{"compound": "AlGa₂In₃P₆", "space_group": "C222, orthorhombic", "system": "using the In₃Ga₂AlAs₆ cell parameters", "method": "r2SCANh", "calculated band gap Eg [eV]": 1.41}